{"compound": "ScSeTe", "space_group": "P-1", "method": "DFT-LDA", "lowest Γ-point phonon frequency excluding acoustic modes (imaginary reported as negative) [1/cm]": 57.21}
{"compound": "C8H12O4", "space_group": "P-1", "method": "HSE06+D3(BJ)", "lowest Γ-point phonon frequency excluding acoustic modes (imaginary reported as negative) [1/cm]": 76.56}
{"compound": "alpha-NbO2", "method": "PET-MAD-S 1.6 (machine-learned potential)", "lowest Γ-point phonon frequency excluding acoustic modes (imaginary reported as negative) [1/cm]": 57.31}
{"compound": "C4Cl3CoO4Pb", "space_group": "R3", "system": "with the lattice vectors of C4Cl3CoO4Sn", "method": "rVV10", "lowest Γ-point phonon frequency excluding acoustic modes (imaginary reported as negative) [1/cm]": 48.35}